## BaPd2PAs (space group P4mm)
BLYP results
density of states within about 0.2 eV of the Fermi energy: 0.307 states/eV per atom

## ordered Nb0.8Ta0.2N (space group I4/mmm)
r2SCAN results
density of states within about 0.2 eV of the Fermi energy: 0.459 states/eV per atom

## Na2ZrWS4 (space group P-6m2), +1.5% biaxial strain in the (11-20) plane, other dimensions held
PBE results
density of states within about 0.2 eV of the Fermi energy: 0.700 states/eV per atom
strain energy: 2.931 meV atom⁻¹
half-trace of the in-plane stress tensor (compression negative): 1.914 GPa

## InTiAs2 (space group P3m1)
RPBE results
density of states within about 0.2 eV of the Fermi energy: 0.703 states/eV per atom
average band velocity magnitude at E_F: 1.506 10⁵ m/s
degree of spin polarisation around E_F: 78.96 %
maximum local spin moment: 0.684 μB

## HfTiN2 (space group P-6m2), +2% uniaxial strain along [1-100], other dimensions held
PW91 results
density of states within about 0.2 eV of the Fermi energy: 0.267 states/eV per atom

## Pt (space group Fm-3m)
PBEsol results
density of states within about 0.2 eV of the Fermi energy: 1.766 states/eV per atom
average band velocity magnitude at E_F: 4.373 10⁵ m/s
temperature of fusion (T_fus): 1809 K
lab value: melting point 2046 K (fcc)

## VSnSe4, two-dimensional structure, -2% uniaxial strain in its plane, at right angles to a shortest lattice vector
PBE results
density of states within about 0.2 eV of the Fermi energy: 0.485 states/eV per atom

## IrCuGa6 (space group P-6m2), at 4 GPa
LDA results
density of states within about 0.2 eV of the Fermi energy: 0.384 states/eV per atom

## ordered W0.8Mo0.2N (space group P-6m2), -0.8% biaxial strain in the (0001) plane
PBEsol results
remark: doubtful
density of states within about 0.2 eV of the Fermi energy: 0.552 states/eV per atom
strain energy: 2.852 meV atom⁻¹

## RuAl2B6 (space group R-3m)
PBE results
density of states within about 0.2 eV of the Fermi energy: 0.444 states/eV per atom

## Mo6RhPt (space group P4/mmm)
PBE results
density of states within about 0.2 eV of the Fermi energy: 0.963 states/eV per atom

## YHf2Zr (space group P-6m2)
LAK results
density of states within about 0.2 eV of the Fermi energy: 0.798 states/eV per atom
average band velocity magnitude at E_F: 3.123 10⁵ m/s